Simulation summary

Calculations on an O atom (bonded to 3 Ga; 2.92 Å from the defect) at an O vacancy holding two H (charge 0; as two H on metals; the missing O was bonded to 1 In, 1 Ga and 1 Zn; nearest metals Ga at 1.7 Å, Zn at 2.1 Å, In at 2.3 Å, Ga at 3.3 Å and Ga at 3.7 Å) in non-crystalline In–Ga–Zn oxide with [In]:[Ga]:[Zn] = 1:4:1 with HSE06 on r2SCAN geometries (remark: such values missed their lab check; a learned potential made the glass) yield a C_Q (e²qQ/h) of ¹⁷O of 5.97 MHz. Calculations on the recoil ejection of SiF from the surface of Si(110), with one H on each top Si atom, then modified (H replaced by F: 4.8 per nm²) (kick along the outward normal to the group SiF as a whole, which has 3 Si-Si bonds to the surface and whose Si lies 1.29 Å below the highest atom, 1.25 nm² cell at 0 K) with r2SCAN+rVV10 on r2SCAN geometries (remark: the same calculation in r2SCAN missed its lab check on differences between elements' cohesive energies) yield a rigid separation energy of neutral SiF from the surface (no atoms relaxed) of 6.76 eV.